Simulation summary

| compound | space group | system | functional | remark | formation energy E_f [eV] |
|---|---|---|---|---|---|
| monoclinic Ga3Al2N5 | Cm | neutral vacant Ga site (site 1 of 3), relative to the pure elements, supercell of 30 atoms | PBEsol | - | 7.57 |
| Hf2CN | R-3m | neutral N vacancy, 32-atom cell, from the pure elements | PBEsol | - | 3.59 |
| PbSnSe2Te | - | neutral Se-on-Te antisite in a sheet, 35-atom cell, from the pure elements | PBE | - | -0.44 |
| ZrSn2S6 | - | neutral vacant S site (next to 2 Sn and 1 Zr) in a sheet, relative to the pure elements, supercell of 27 atoms | r2SCAN | - | 1.87 |
| IrO2 | P42/mnm | neutral O interstitial, 24-atom cell, O-rich | MACE-MPA-0 (machine-learned potential) | - | 2.66 |
| tetragonal RbZn4As3 | P4/mmm | neutral vacant Zn site, relative to the pure elements, supercell of 32 atoms | PBEsol | doubtful | 0.87 |
| cubic PbGe | F-43m | neutral interstitial H, 32-atom supercell, Ge-rich conditions | r2SCAN | doubtful: it includes the strain energy of another functional's geometry | 0.77 |
| triclinic ZnSiO3 | P-1 | neutral vacant O site (site 2 of 3), relative to the pure elements, supercell of 30 atoms | MACE-MPA-0 (machine-learned potential) | doubtful: it relaxed to a cell whose proportions differ from the given one's by over 8% | 5.30 |
| trigonal Ti2HfCN2 | P3m1 | neutral vacant Hf site, relative to the pure elements, supercell of 24 atoms | PET-OMat-S (machine-learned potential) | - | 4.93 |
| trigonal TiTaAlC | P-3m1 | neutral vacant C site (next to 6 Ti), relative to the pure elements, supercell of 32 atoms | PBEsol | - | 3.10 |
| rhombohedral Pb4S3Se | R-3m | neutral vacant Se site, relative to the pure elements, supercell of 32 atoms | LDA | doubtful: it includes the strain energy of another functional's geometry | 2.34 |
| pyrite-type PtSb2 | - | neutral vacant Sb site, 24-atom supercell, Pt-rich conditions | PBEsol | - | 2.08 |